Calculated properties

According to r²SCAN, Ca2PdPt2Be (space group C2/m) has an enthalpy of formation of -0.84 eV atom⁻¹.

According to r2SCAN+U, Li2MnVO4 (lithium manganese vanadium oxide) (space group Imma, orthorhombic) has an enthalpy of formation of -2.29 eV atom⁻¹.

According to r2SCAN+rVV10, In2AlBr6 (indium aluminum bromide) (space group P-4, tetragonal) has an enthalpy of formation of -1.03 eV atom⁻¹.

At the r2SCAN+U level, CoMnO5As (space group C2/c, monoclinic) shows an enthalpy of formation of -1.61 eV atom⁻¹.

According to r2SCAN+rVV10, TlCdO2Cl (space group R-3m) has an enthalpy of formation of -1.03 eV atom⁻¹.

According to r²SCAN, U2Hf (space group P6/mmm) has an enthalpy of formation of 0.08 eV atom⁻¹.

According to r2SCAN+D4, AsHBr2 (space group P21, monoclinic) has an enthalpy of formation of -0.30 eV atom⁻¹.

At the r2SCAN+D4 level, SiH4F2·H2O (space group P21) shows an enthalpy of formation of -1.04 eV atom⁻¹.